{"formula": "the reaction HCHO* → CH2* + O* on Ru(0001) precovered with 9.8 CO per nm²", "case": "1.02 nm² cell", "xc": "rev-vdW-DF2", "remark": "this method missed its lab check on clean surfaces' barriers; any barrier to entering the layer is left out", "energy of the transition state relative to the gas-phase reactant [eV]": -0.10}
{"formula": "the reaction CH4* → CH3* + H* on Si-terminated IrSi(011) (axes b < a < c) precovered with 10.2 F per nm²", "case": "1.57 nm² cell", "xc": "RPBE//rev-vdW-DF2", "remark": "the layer has a lower arrangement that the search missed; the surface itself rearranges; the layer rearranges into a lower form than its reference; the search may have missed a lower arrangement of the layer; may include a further rebuilding of the surface; a reactant or product has no intact minimum", "energy of the transition state relative to the gas-phase reactant [eV]": 1.68, "energy of the transition state less that on the clean surface, both relative to the gas [eV]": 0.33}
{"formula": "reaction Co(iPr-amd)2* → Co(CH3CH(CH2)NC(CH3)NCH(CH3)CH3)(iPr-amd)* + H* on Co/Si-terminated CoSi(100) precovered with 2.6 CH3 per nm²", "case": "1.56 nm² cell, iPr-amd: N,N'-diisopropylacetamidinate", "xc": "r²SCAN+rVV10//rev-vdW-DF2", "remark": "the same calculation in rev-vdW-DF2 missed its lab check on clean surfaces' barriers; the energy of spin polarization is rev-vdW-DF2's; the slab's lower magnetic state isn't used; may be bound too weakly, as this method favours another spin", "energy of the transition state relative to the gas-phase reactant [eV]": -1.81}
{"formula": "the reaction SiH2I2* → SiHI2* + H* on Si/Ti-terminated C54-TiSi2(131) (axes a < b < c)", "xc": "RPBE//rev-vdW-DF2", "remark": "it probably has a faster way to split", "energy of the transition state relative to the gas-phase reactant [eV]": -0.61}
{"formula": "the reaction CH3CH(CH3)OH* → CH3C(CH3)OH* + H* on Mo(110) precovered with 10.7 O per nm²", "case": "1.12 nm² cell", "xc": "RPBE//rev-vdW-DF2", "remark": "the layer has a lower arrangement that the search missed; any barrier to entering the layer is left out", "energy of the transition state relative to the gas-phase reactant [eV]": 1.48}
{"formula": "SiH₂I₂* dissociation into SiH₂I* and I* on Si-terminated Mo₃Si(110) with 14.8 preadsorbed F atoms per nm²", "case": "1.35 nm² cell", "xc": "rev-vdW-DF2", "remark": "this method missed its lab check on clean surfaces' barriers; the layer has a lower arrangement that the search missed; the surface itself rearranges; counts from the reactant's rearranged layer; the top may be too high, as its layer is in a higher form than the reactant's; may include a further rebuilding of the surface; only an estimate, as no saddle converged", "energy of the transition state relative to the gas-phase reactant [eV]": 1.87}
{"formula": "reaction Ir(C2H4)2(Cp)* → Ir(cyclo[CCHCHCHCH])(C2H4)2* + H* on Ir(111) precovered with 3.7 NH per nm²", "case": "1.61 nm² cell", "xc": "rev-vdW-DF2", "remark": "this method missed its lab check on clean surfaces' barriers; the layer has a lower arrangement that the search missed; the layer rearranges into a lower form than its reference; the search may have missed a lower arrangement of the layer; any barrier to entering the layer is left out", "energy of the transition state relative to the gas-phase reactant [eV]": -0.58}
{"formula": "reaction Ru(acac)2(CO)2* → Ru(acac)2(CO)* + CO* on Al-terminated RuAl(100) precovered with 11.2 H per nm²", "case": "1.61 nm² cell, acac: acetylacetonate", "xc": "RPBE//rev-vdW-DF2", "remark": "any barrier to entering the layer is left out", "energy of the transition state relative to the gas-phase reactant [eV]": -1.15}
{"formula": "the reaction MoF6* → MoF5* + F* on Si-terminated tetragonal MoSi2(112) precovered with 6.5 CH3 per nm²", "case": "1.24 nm² cell", "xc": "r²SCAN+rVV10//rev-vdW-DF2", "remark": "the same calculation in rev-vdW-DF2 missed its lab check on clean surfaces' barriers; the layer has a lower arrangement that the search missed; the saddle has no imaginary mode on a rigid slab; the surface itself rearranges; the layer rearranges into a higher form than its reference, and a lower one may exist; may include a further rebuilding of the surface; any barrier to entering the layer is left out; the saddle is mainly another motion than the bond's breaking", "energy of the transition state relative to the gas-phase reactant [eV]": -0.92}
{"formula": "the reaction Rh(C2H4)2(Cp)* → Rh(cyclo[CCHCHCHCH])(C2H4)2* + H* on Rh(211) precovered with 7.3 CO per nm²", "case": "1.78 nm² cell", "xc": "rev-vdW-DF2", "remark": "this method missed its lab check on clean surfaces' barriers", "energy of the transition state relative to the gas-phase reactant [eV]": -1.12}
{"formula": "reaction NiCp(NO)* → Ni(NO)* + (Cp)* on Si-terminated NiSi2(111) precovered with 5.2 CH3 per nm²", "case": "1.15 nm² cell", "xc": "RPBE//rev-vdW-DF2", "energy of the transition state relative to the gas-phase reactant [eV]": 2.04, "energy of the transition state less that on the clean surface, both relative to the gas [eV]": 2.06}
{"formula": "H loss from adsorbed Ni(CH₂CHCH₂)₂ to give Ni(CH₂CHCH₂)(CH₂CHCH)* and H* on the Ni/Si termination of NiSi(111) after preadsorption of 5.2 Cl atoms nm⁻²", "case": "1.16 nm² cell", "xc": "rev-vdW-DF2", "remark": "this method missed its lab check on clean surfaces' barriers; the barrier may be too high, as the path starts above the reactants' lowest state; the layer rearranges into a higher form than its reference, and a lower one may exist; the search may have missed a lower arrangement of the layer", "energy of the transition state relative to the gas-phase reactant [eV]": -0.46}
{"formula": "Al(CH₃)₂Cl* → Al(CH₃)₂* + Cl* on Al-precovered Al/Co-terminated CoAl(110) (14.3 Al/nm²)", "case": "0.91 nm² cell", "xc": "rev-vdW-DF2", "remark": "this method missed its lab check on clean surfaces' barriers; further bonds break past the saddle", "energy of the transition state relative to the gas-phase reactant [eV]": -1.41}
{"formula": "SiH₃Cl* dissociation into SiH₃* and Cl* on Si-terminated TaSi₂(101̄2) with 7.9 preadsorbed Br atoms per nm²", "case": "1.53 nm² cell", "xc": "rev-vdW-DF2", "remark": "this method missed its lab check on clean surfaces' barriers; the layer has a lower arrangement that the search missed; the surface itself rearranges; the layer rearranges into a higher form than its reference, and a lower one may exist; may include a further rebuilding of the surface", "energy of the transition state relative to the gas-phase reactant [eV]": 1.53}